Computed values

defect chalcopyrite HgGa2Se4, uniaxial strain ε = +2% along [001] / r2SCAN / mean transverse normal strain: -0.780 %
rhodochrosite (MnCO3) (space group No. 167), uniaxial strain ε = -1% along [0001] / r2SCAN / mean transverse normal strain: 0.261 %